DFT results

| Crystal | Space group | Theory | net magnetic moment μ [μB/atom] |
|---|---|---|---|
| orthorhombic CaGe | #63 | revTPSS | 0.0 |
| orthorhombic NiRu3Ga4 | #47 | r2SCAN meta-GGA | 0.0 |